DFT results

Sr2Au4Zn3In in P-4m2 by r²SCAN -> mean Bader charge (Sr) 1.46 e, mean Bader charge (Au) -1.03 e, mean Bader charge (Zn) 0.28 e, mean Bader charge (In) 0.36 e
rhombohedral NiO₆PoRa₂ in R3̄m, No. 166 by HSE06 -> computed band gap 1.91 eV